First-principles data

Task: estimate the DFT (PBEsol) result for MgCuIn4S8 [F-43m].
Answer: density 4.472 g/cm³, mean distance to the nearest neighbour 2.435 Å, lattice constant a 10.61 Å, mean distance from Cu to its 4 nearest neighbours 2.318 Å and mean distance from Mg to its 4 nearest neighbours 2.425 Å

Task: estimate the DFT-LDA result for BaSrZrTiO₆ [Pmmm, #47].
Answer: density 5.901 g/cm³, mean distance to the nearest neighbour 2.140 Å, lattice constant a 4.036 Å, lattice constant b 5.660 Å, lattice constant c 5.667 Å and mean distance from Ba to its 12 nearest neighbours 2.853 Å

Task: estimate the DFT (PBEsol) result for γ-silicon nitride [Fd3̄m, #227].
Answer: density 4.010 g/cm³, mean distance to the nearest neighbour 1.807 Å, lattice constant a 7.746 Å and mean distance from Si to its 4 nearest neighbours 1.846 Å
In the lab, it shows a density of 4.012 g/cm³ (γ (cubic spinel), polycrystal) and a = 7.738 Å (γ, spinel).

Task: estimate the PBE+D3(BJ) result for Sn₄S₂Te₅Se [Pm, #6].
Answer: density 6.336 g/cm³, mean distance to the nearest neighbour 2.834 Å, lattice constant a 7.014 Å, lattice constant b 4.050 Å, lattice constant c 11.59 Å and β of the conventional cell 91.33 °

Q: What does DFT (r2SCAN) give for K₄ZnAsP [R3m, #160]?
A: The density is 2.204 g/cm³, the mean distance to the nearest neighbour is 2.862 Å, the lattice constant a is 5.683 Å, the lattice constant c is 26.48 Å, the mean distance from As to its nearest neighbour is 2.289 Å and the mean distance from P to its nearest neighbour is 2.192 Å.

Q: What does DFT (PBE) give for AlAg3 [Pm-3m]?
A: The density is 8.493 g/cm³, the mean distance to the nearest neighbour is 2.894 Å, the lattice constant a is 4.093 Å, the mean distance from Al to its 12 nearest neighbours is 2.894 Å and the mean distance from Ag to its 12 nearest neighbours is 2.894 Å.
When AlAg3 (Mn type (cP20), P4332) is measured, the density is 8.7 g/cm³.

Q: What does DFT (PBE) give for NaLaZr₂O₆ [Cmmm, #65]?
A: The density is 5.277 g/cm³, the mean distance to the nearest neighbour is 2.192 Å, the lattice constant a is 8.114 Å, the lattice constant b is 8.201 Å, the lattice constant c is 4.165 Å and the mean distance from Zr to its 6 nearest neighbours is 2.094 Å.

Task: estimate the DFT (PBEsol) result for Zr₂AuSe₄ [Fd3̄m, #227].
Answer: density 6.839 g/cm³, mean distance to the nearest neighbour 2.567 Å, lattice constant a 11.05 Å and mean distance from Au to its 4 nearest neighbours 2.516 Å

Task: estimate the DFT (PBE) result for B8As4BiSb3 [I-4m2].
Answer: density 6.112 g/cm³, mean distance to the nearest neighbour 2.162 Å, lattice constant a 7.159 Å, lattice constant c 10.18 Å, mean distance from Sb to its 4 nearest neighbours 2.250 Å and mean distance from Bi to its 4 nearest neighbours 2.302 Å

Task: estimate the DFT (PBE) result for Co₂SiGe [P2₁, #4].
Answer: density 7.787 g/cm³, mean distance to the nearest neighbour 2.339 Å, lattice constant a 4.528 Å, lattice constant b 4.530 Å, lattice constant c 4.544 Å and β of the conventional cell 90.62 °

Q: What does DFT (PBEsol) give for Ca₂Si₂P₃Br₃ [Cm, #8]?
A: The density is 3.162 g/cm³, the mean distance to the nearest neighbour is 2.476 Å, the lattice constant a is 17.26 Å, the lattice constant b is 3.960 Å, the lattice constant c is 7.251 Å and the β of the conventional cell is 96.33 °.

Task: estimate the DFT (PBEsol) result for In₂GaAlN₄ [Pm, #6].
Answer: density 6.111 g/cm³, mean distance to the nearest neighbour 1.972 Å, lattice constant a 5.409 Å, lattice constant b 3.314 Å, lattice constant c 5.797 Å and β of the conventional cell 90.06 °